Computed values

Within r2SCAN, cubic TiAuGa [F-43m, No. 216] (fixed HfAuGa cell) is found to have a calculated smallest direct gap of 1.013 eV. Within r2SCAN, tetragonal ordered Cd0.5Zn0.5SnAs2 [I-4, No. 82] (4.5 GPa) is found to have a lattice constant a of 5.861 Å, a lattice constant c of 11.68 Å, a density of 5.916 g/cm³, a mean distance to the nearest neighbour of 2.477 Å, a shortest distance from Sn to its first shell of neighbours of 2.569 Å and a longest distance from Sn to its first shell of neighbours of 2.583 Å. Within PET-OMat-S (machine-learned potential), monoclinic La3Y3InGa2Ge3 [C2, No. 5] is found to have a lowest optical phonon at the zone centre (negative if imaginary) of 65.59 cm⁻¹. orthorhombic Zr5Mo [Cmmm, No. 65] was studied in r2SCAN (remark: without LO-TO splitting), where its highest zone-center phonon equals 193 cm⁻¹. Within PBEsol, tetragonal GaAl2N3 [I-4m2, No. 119] (-2% biaxial strain parallel to (001)) is found to have a lattice constant a of 3.065 Å, a lattice constant c of 13.50 Å, a density of 4.340 g/cm³, a mean distance to the nearest neighbour of 1.892 Å, a shortest distance from Ga to its first shell of neighbours of 1.933 Å and a longest distance from Ga to its first shell of neighbours of 1.933 Å. monoclinic Ca2N2H [C2/c, No. 15] was studied in r2SCAN, where its mean distance from Ca to its 7 nearest neighbours equals 2.433 Å. tetragonal Ca2Rh [I4/mcm, No. 140] was studied in PBEsol, where its volume equals 25 Å³ per atom. Within LDA, trigonal PtCuSb2 [P-3m1, No. 164] (fixed NiCuSb2 cell) (remark: doubtful) is found to have a mean Fermi velocity of 8.167 10⁵ m/s. monoclinic ordered In0.25Al0.75P0.5Sb0.5 [Cm, No. 8] (-2% biaxial strain parallel to (001)) was studied in SevenNet-0 (machine-learned potential), where its lowest optical phonon at the zone centre (negative if imaginary) equals 50.66 cm⁻¹. monoclinic Si2GeAl [Cm, No. 8] was studied in PBEsol, where its electron-phonon coupling constant λ equals 0.737 and its electrons' mean free path at 300 K equals 8.112 nm. rhombohedral LiSc2NbO6 [R3, No. 146] was studied in MACE-MPA-0 (machine-learned potential), where its volume equals 12 Å³ per atom. Within MS2, orthorhombic WTiRu2C4 [Pmm2, No. 25] (remark: doubtful: it includes the strain energy of another functional's geometry) is found to have a formation energy of 0.1 eV per atom.